Rh(CH2CHCH2)2 on Rh(111) with 5.7 preadsorbed CO per nm², cell cross-section 1.57 nm^2 by rev-vdW-DF2 (remark: this method missed its lab check on clean surfaces) -> formation energy E_f with respect to solid rhodium and gaseous CH4 and H2 4.77 eV
4H-SiC(0001), with one OH on each top Si atom, Hf atom (in C8H25HfN4; bonded to 4 N, and to O of the surface) of reacted Hf(NMe2)4 (turned into C8H25HfN4 (with H from the slab, on O)), coverage 1.02 per nm² by PBEsol ΔSCF on r²SCAN+rVV10 geometries (remark: not checked against measurements; an idealized termination; other products may be lower; less sure for a transition metal in a compound) -> Hf 4f7/2 core-level shift referenced to Hf bound to 4 N in gaseous TDMAH 0.56 eV
Zr3Cu4Si2 [No. 189], at the r2SCAN equilibrium geometry by PBEsol + Boltzmann transport with a constant mean free path (remark: not checked against measurements) -> transverse orbital magnetoresistance ratio averaged over three axes for field times mean free path of 100 T nm 2.4 %, transverse orbital magnetoresistance ratio averaged over three axes for field times mean free path of 1000 T nm 73 %, longitudinal orbital magnetoresistance Δρ/ρ at Bℓ = 100 T nm, averaged over three axes 0.82 %, longitudinal orbital magnetoresistance Δρ/ρ at Bℓ = 1000 T nm, averaged over three axes 12 %
HfZrO4 [Pc], C on O's site next to N on O's site, polar orthorhombic phase, Hf and Zr in alternate (001) planes, charge -1, on the O site with 2 Hf at 2.12 to 2.24 Å and 2 Zr at 2.15 to 2.26 Å and the O site with 2 Zr at 2.04 to 2.16 Å and 1 Hf at 2.13 Å by r²SCAN (remark: such values missed their lab check, which had only other elements; the frozen core may make Hf's shifts 10 to 20% too large) -> ΔE_B(Hf 4f) w.r.t. perfect bulk (initial-state approx., 1 atom, 2.1 Å from defect center) -0.84 eV, ΔE_B(Hf 4f) w.r.t. perfect bulk (initial-state approx., 1 atom, 3.2 Å from defect center) -0.15 eV, ΔE_B(Hf 4f) w.r.t. perfect bulk (initial-state approx., 1 atom, 3.6 Å from defect center) -0.05 eV, ΔE_B(Hf 4f) w.r.t. perfect bulk (initial-state approx., 1 atom, 4.4 Å from defect center) -0.30 eV